DFT results

We ran optB88-vdW on a neutral F vacancy (site 6 of 6) in a sheet of MnTa2F12 (30-atom cell, from the pure elements) (remark: doubtful: it includes the strain energy of another functional's geometry) and found that its defect formation enthalpy ΔH$_f$ is 5.82 eV. We ran PBEsol on neutral interstitial sodium in Rb$_3$NaBe$_2$F$_8$ (P$\bar{3}$m1, #164) (28-atom cell, from the pure elements) and found that its defect formation enthalpy ΔH$_f$ is 2.44 eV.